First-principles data

Cu(hfac)(vtms) adsorbed on Al-terminated θ-CuAl2(001) precovered with 13.7 H per nm², 1.83 nm² cell, hfac: hexafluoroacetylacetonate, vtms: vinyltrimethylsilane, SiC5H12
functional: rev-vdW-DF2
remark: the surface itself rearranges; the layer rearranges into a higher form than its reference, and a lower one may exist; it may split as it lands; may include a further rebuilding of the surface
length of the Cu–O bond in the adsorbed state: 2.10 angstrom
maximum O–C bond distance in the adsorbate: 1.46 angstrom
maximum C–F bond distance in the adsorbate: 1.37 angstrom